Computed values

We ran r2SCAN on a (101) slab of orthorhombic TiMoB (Cmcm) and found that its surface formation energy is 2.90 J/m².

We ran r2SCAN+rVV10 on the (0001) surface of Bi2SeS2 (R3m) and found that its surface formation energy is 0.15 J/m².